Formula  Space group  Theory  Result
tetragonal NaPuWO4(SeO4)  I-4  r²SCAN+U  avg. Bader charge (Na) 0.91 e; avg. Bader charge (Pu) 2.30 e; avg. Bader charge (W) 3.06 e; avg. Bader charge (Se) 2.99 e; avg. Bader charge (O) -1.16 e
Pt6ZnSb  P4/mmm  r2SCAN  ΔE_f -0.31 eV/atom
monoclinic CmAsS  P2_1/m  r2SCAN  shortest As–As bond length 2.54 Å; shortest Cm–S bond length 2.84 Å
Th2Ni2Te  C2/m  r2SCAN  free-carrier plasma energy without interband screening 1.35 eV; smallest eigenvalue of the unscreened plasma frequency tensor 1.20 eV; lowest plasmon energy 14.41 eV; solar absorptance of an opaque sample 53 %; T_lum (film thickness 10 nm) 31 %; hyperbolic bandwidth 0.00 eV